First-principles data

r2SCAN+rVV10 predicts that tricarbonyl(cycloheptatriene)molybdenum adsorbed on a full inhibitor layer of 3-hexyne (bound by hexyne → C6H9* + ½ H2; 2.8 per nm²) on bare TiN(100) (1.78 nm² cell) has a shortest O–Ti distance between the molecule and the surface (O in the molecule, Ti in the surface) of 2.60 Å, a z-position of the precursor Mo relative to the top heavy atom of the undisturbed layer of 0.8 Å and a net Bader charge of the adsorbed molecule of -0.18 e.